Crystal, Symmetry, System, Theory, Remark, Result
Fe₆Al₂B, P6̄2m, "V_{Fe}[0] defect (14-fold site), vs. pure elements, 27 atoms/cell", r2SCAN+rVV10, doubtful: it includes the strain energy of another functional's geometry, ΔE_f 2.13 eV
PdCuIn4, I422, "(100) surface, 9.9 Å film", r2SCAN+SOC, -, calculated VBM–CBM gap 0.00 eV